Simulation summary

formula; space group; theory; result
La2ScSnO; P4/mmm; r²SCAN; volume 23.6 Å³ per atom
Y2ScPt2In3; Amm2; r²SCAN; "reflectance (450 nm) 50 %; reflectance (550 nm) 55 %; reflectance (633 nm) 59 %; reflectance (650 nm) 59 %"
Bi4Ir6O19; I23, no. 197; r²SCAN; "electrons per atom (filled shells, Bi 6s) 1.8; band centre from the Fermi level (filled shells, Bi 6s) -10.01 eV; electrons per atom (filled shells, Bi 6p) 1.2; band centre from the Fermi level (filled shells, Bi 6p) -4.82 eV; electrons per atom (filled shells, Ir 5d) 6.6; band centre from the Fermi level (filled shells, Ir 5d) -4.17 eV"
AgGa2S4; P-42m, no. 111; HSE; "sizes of the largest moments within atomic spheres (S) 0.15 μB; sizes of the largest moments within atomic spheres (Ag) 0.12 μB"
ScMnNiGe2; I-4m2, no. 119; r²SCAN; states at the Fermi level 0.38 per eV per atom
Zn2Ni3O8; C2/m, no. 12; r2SCAN+U; "mean Bader charge (Zn) 1.41 e; mean Bader charge (Ni) 1.56 e; mean Bader charge (O) -0.94 e"
Pd6PtGa; P4/mmm, no. 123; r²SCAN; "colour CIELAB (L*) 85; colour CIELAB (a*) 2; colour CIELAB (b*) 5; colour CIELAB (C*) 5"
K2Pa2Se5; Cmce; r2SCAN+rVV10; "field gradient Vzz (K) -1.45 ×10²¹ V/m²; field gradient's asymmetry (K) 0.84; quadrupole coupling size (K) 2.11 MHz; highest NQR line (K) 1.17 MHz"
La2Ni4PdGa3; P-4m2, no. 115; r²SCAN; "mean Bader charge (La) 1.52 e; mean Bader charge (Ni) -0.50 e; mean Bader charge (Pd) -0.67 e; mean Bader charge (Ga) -0.12 e"
Tl(NH3)2Cl; C2/c; r2SCAN + SOC; "valence spin splitting 0.00 meV; valence spin splitting coefficient α 0.00 eV Å; conduction spin splitting 0.00 meV; conduction spin splitting coefficient α 0.00 eV Å"
Fe5Si; Cmmm; r²SCAN; "absorption of a small sphere in water (400 to 700 nm) 16 μm²/μm³; absorption of a small sphere in water (700 to 1350 nm) 5.3 μm²/μm³"
Hf6RuSi2; P-62m, no. 189; r²SCAN; "field gradient Vzz (Ru) 16.8 ×10²¹ V/m²; field gradient's asymmetry (Ru) 0.00; quadrupole coupling size (Ru) 187 MHz; highest NQR line (Ru) 56.0 MHz; field gradient Vzz (Si) 2.66 ×10²¹ V/m²; field gradient's asymmetry (Si) 0.00"
CuGa5O8; F-43m, no. 216; r²SCAN; "elastic constant (C11) 256 GPa; elastic constant (C12) 154 GPa; elastic constant (C44) 76.1 GPa"
MgZr2Pd3; P4/mmm; r²SCAN; "width of hyperbolic range 0.00 eV; mean interband ε2 from 800 to 2500 nm 39"
Sc2PtSn2; C2/m, no. 12; r²SCAN; "unscreened plasma energy of free electrons 2.62 eV; least unscreened plasma energy over polarisations 2.26 eV; lowest plasmon 14.13 eV; sunlight absorbed by an opaque piece 48 %; daylight through a 10 nm film 24 %; width of hyperbolic range 0.00 eV"
Ba3SnBr2; Immm, no. 71; r2SCAN+rVV10; volume 40.5 Å³ per atom